Calculated properties

Within rev-vdW-DF2//r²SCAN+rVV10, Hf(OiPr)4 adsorbed on dried amorphous SiO2, with strained, exposed Si and 1.4 free OH per nm² (coverage 0.34 per nm², reacted: split into HfC9H21O3 (on O and Si) and C3H7O (on Si), 1 Hf-O bond opened) (remark: the same calculation in r2SCAN+rVV10 missed its lab check; one small patch, and a learned potential made the glass; counts from the monomer, though the vapour can be largely dimers; the surface is metastable, as it has a lower form; other products may be lower) is found to have a reactive adsorption energy from the gas (negative if exothermic) of -4.45 eV. Within r²SCAN+rVV10, polar orthorhombic (Pca21) ZrO2 with S on 3.12% of the anion sites (fully relaxed Zr₃₂O₆₂S₂ supercell) is found to have an effective coordination number around Zr of 6.6, a mean bond length of zirconium atoms of 2.155 angstrom, an effective coordination number around O of 3.4, a mean bond length of oxygen atoms of 2.150 angstrom, an effective coordination number around S of 3.5 and a mean bond length of sulfur atoms of 2.499 angstrom. An O atom (bonded to 2 In and 1 Ga; 2.68 Å from the defect) at an O vacancy holding one H (charge +1; as H on metal; the missing O was bonded to 1 In, 1 Ga and 1 Zn; nearest metals Ga at 2.0 Å, Zn at 2.0 Å, In at 2.5 Å, Zn at 3.2 Å and In at 3.4 Å) in amorphous InGaZnO4 was studied in LAK on r²SCAN geometries (remark: such values missed their lab check; a learned potential made the glass), where its ¹⁷O quadrupolar coupling constant C_Q equals 4.33 MHz. the cleavage of the Ga–Sb bond by HCl in water for the Ga(OH)₂(H₂O)-SbH₂ cluster model of GaSb (3 extra explicit H2O, [preassociated etchant] = 1 M, via initial coordination of the entering group to the metal) was studied in LC-ωPBE-D3(BJ)/SMD//B3LYP-D4 (remark: this method missed its lab check; the metal has fewer neighbors than in many solids, so may react far more easily than its film; the metal may hold too few waters; ωB97M-V's barriers on metals are below measured ones), where its maximum Gibbs energy rise from the reactants or any minimum to a later transition state at 25 °C equals 85.4 kJ mol⁻¹ and its log10 of the per-bond transition state theory rate in s⁻¹ at 25 °C with 1 M preformed etchant complex equals -2.2. Within r²SCAN+rVV10, the band of the symmetric Sn-H stretch of SnH3 bonded to Ge (one mode per cell) at the reacting site after the step SnH4(g) → SnH3* + H* (at the two atoms of one dimer (bare Ge and bare Ge)) on otherwise H-covered Si(001)-2×1 (2.4 nm² cell) (remark: the product may have lower forms) is found to have a vibrational frequency in the harmonic approximation of 1897 1/cm, a Morse estimate of the anharmonic vibrational wave number of 1833 1/cm and a harmonic vibrational frequency upon H-to-D isotopic substitution of 1344 1/cm. a free-standing (101) film of 3 cation layers cut from polar orthorhombic (Pca21) HfO2 (polar axis c, bare, faces named by its polarization as cut) was studied in HSE06 on r²SCAN+rVV10 geometries (remark: not checked against measurements; the film left that phase as it relaxed, and what it became depends on the search), where its surface excess energy per unit area relative to the parent crystal, averaged over both sides equals 1.572 J m⁻², its total energy relative to the bulk m-phase (P21/c) equals 1262.8 meV per cation and its E_vac(P+ face) − E_vac(P− face) equals 0.00 eV. Within DFT (r2SCAN), an O atom (bonded to 1 Ga and 2 Zn; to 1 In, 1 Ga and 2 Zn without the defect; 2.96 Å from the defect) at interstitial H (charge -1; as H on metal; nearest metals Zn at 1.6 Å, Zn at 1.7 Å, Zn at 2.9 Å, In at 2.9 Å and Ga at 3.0 Å) in non-crystalline In–Ga–Zn oxide with [In]:[Ga]:[Zn] = 5:1:3 (remark: such values missed their lab check; a learned potential made the glass; usually not the lowest form at this charge) is found to have a ¹⁷O quadrupolar coupling constant C_Q of -2.30 MHz and a η (EFG) of 0.43. Within CCSD(T)//ωB97X-D3(BJ), the gas-phase dissociative electron attachment e⁻ + TeCl(NHMe) → Te(NHMe)⁻ + Cl (remark: not checked against measurements) is found to have a reaction threshold energy from thermochemistry at 0 K of 1.14 eV. Within PBEsol on r²SCAN+rVV10 geometries, a freestanding GaN thin film with (0001) orientation and 4 cation layers derived from the wurtzite structure (P63mc) (2×2 supercell, 3 OH⁻ adsorbed on the positive surface and as many H⁺ on the negative surface per 35 Å² cell) (remark: not checked against measurements; rough, as the bare film leaves this phase) is found to have an E(products) − E(reactants) per pair of charges put on the faces when the bare slab takes up H₂O of -2.997 eV. the gas-phase electron-impact dissociative ionization AsCl₃ + e⁻ → Cl⁺ + AsCl₂ + 2e⁻ was studied in B2GP-PLYP-D3(BJ)//ωB97X-D3(BJ) (remark: not checked against measurements), where its reaction threshold energy from thermochemistry at 0 K equals 15.99 eV. Within ωB97X-D3(BJ), gaseous RhH(SiHCl2)Cp(CO) is found to have a magnitude of the dipole moment of 4.18 D. Zn at the Σ7 (21-30)[0001] symmetric tilt grain boundary in hcp Ru (solute in place of Ru, solute density per area 3.28 nm⁻²) was studied in PBEsol + Landauer transport (remark: the same calculation in r2SCAN missed its lab check on pure metals' clean boundaries; may not be converged), where its ΔγGB (specific resistance change from the clean GB) equals 0.211 fΩ m², its specific resistance (resistance × area) equals 0.790 fΩ m², its mean probability of electron backscattering at the interface equals 53.5 % and its area-normalised Landauer conductance, G/A equals 0.6773 ×10¹⁵ S/m². Within HSE06 on r²SCAN+rVV10 geometries, m-ZrO₂ (space group P21/c) with substitutional Nb at 12.5% of cation sites and N at 6.25% of anion sites (cell and ions relaxed to zero stress, single Zr₂₈Nb₄O₆₀N₄ SQS cell) (remark: not checked against measurements) is found to have a computed E_gap (counting any defect levels) of 4.06 eV. the hcp Ru(0001) / D513 Cu2Al3(11-20) junction (stacking from bottom to top, 11:2 coincidence cell, strain ≤ 2%, close-packed rows rotated by 1° from one crystal to the next) was studied in DFT-PBEsol (remark: the same calculation in r2SCAN missed its lab check; an idealized interface), where its Wad of the Ru/Cu₂Al₃ interface with Ru below equals 4.00 J m⁻². Within DLPNO-CCSD(T)/CBS//B3LYP-D4 plus ωB97M-V/SMD solvation, aqueous F⁻ attack on cluster-modeled low-k organosilicate (SiF₃-CH₃) with Si-C bond rupture (4 additional explicit water molecules, 1 M etchant, associative pathway, not the lowest path found) (remark: this method missed its lab check; a structure keeps a stray imaginary mode) is found to have a maximum Gibbs energy rise from the reactants or any minimum to a later transition state at 25 °C of 145.1 kJ mol⁻¹. the tantalum nitride Ta₅N₆ in P6₃/mcm was studied in rev-vdW-DF2, where its highest phonon wavenumber, LO-TO splitting not included equals 672 1/cm, its zero-point energy equals 0.070 eV atom⁻¹ and its phonon entropy at 298 K per mole of formula units equals 213.4 J/(mol K).